Calculated properties

At the r2SCAN level, a (001) slab of Bi2Ta4Hf2Na [I4/mmm] (remark: on (001), next to Bi and Hf) shows a H2 dissociation barrier starting from the gas-phase molecule at the r2SCAN level of 1.72 eV and a transition-state (TS) energy for H2 splitting at the r2SCAN level of 1.72 eV.